Simulation summary

## K2PdPt in P-4m2, No. 115
optB86b-vdW results
formation energy from the elements: 0.12 eV/atom

## Pb(BH4)2 in P-3m1, No. 164
r²SCAN results
formation energy from the elements: -0.02 eV/atom

## Li2Mg3Si2 in R3m
r²SCAN results
formation energy from the elements: -0.24 eV/atom

## Zn5Sb2Br4 in C2
r²SCAN+rVV10 results
formation energy from the elements: -0.52 eV/atom

## TiSiAs in P4/nmm
rev-vdW-DF2 results
formation energy from the elements: -0.65 eV/atom

## Tl2MgSiSe4 in C2, No. 5
r²SCAN+rVV10 results
formation energy from the elements: -0.73 eV/atom

## Cs2(NO2)Cl in Pmc2_1, No. 26
HSE06+D3 results
formation energy from the elements: -1.41 eV/atom

## ordered TaW0.5Mo0.5 in Fm-3m, No. 225
GGA-PBEsol results
formation energy from the elements: -0.14 eV/atom

## NaGaI4 in Pmn2_1, No. 31
r²SCAN+rVV10 results
formation energy from the elements: -0.85 eV/atom

## Y3Ni in Pnma, No. 62
r²SCAN results
formation energy from the elements: -0.21 eV/atom

## RaTiN2 in P4/nmm, No. 129
r²SCAN results
formation energy from the elements: -1.39 eV/atom

## LuMgF5 in Pmma, No. 51
r²SCAN results
formation energy from the elements: -4.06 eV/atom

## FeRh3 in P6_3/mmc, No. 194
r²SCAN results
formation energy from the elements: -0.10 eV/atom

## RbZn2Sb2 in I4/mmm, No. 139
r²SCAN results
formation energy from the elements: -0.34 eV/atom

## Au2TlP2 in Cmcm
r²SCAN+rVV10 results
formation energy from the elements: -0.18 eV/atom

## HgNbS2 in P-6m2, No. 187
r²SCAN results
formation energy from the elements: -0.91 eV/atom

## Tl2ThSnTe4 in Imma
r²SCAN+rVV10 results
formation energy from the elements: -0.75 eV/atom

## Ca2GeAsCl5 in P3m1, No. 156
r²SCAN+rVV10 results
formation energy from the elements: -1.99 eV/atom

## CaY2H4O2 in Imm2
r²SCANh results
formation energy from the elements: -1.84 eV/atom

## CaPrCo2O6 in R32, No. 155
r²SCAN results
formation energy from the elements: -2.25 eV/atom

## Ga2SiF6 in Fm-3m, No. 225
HSE06+D3 results
formation energy from the elements: -2.59 eV/atom

## Li2Ni2Si in I4_1/amd, No. 141
r²SCAN results
formation energy from the elements: -0.01 eV/atom

## BaZn3Sb3 in C2/m, No. 12
r²SCAN results
formation energy from the elements: -0.41 eV/atom

## BaS2O3 in Pnma
HSE results
formation energy from the elements: -1.85 eV/atom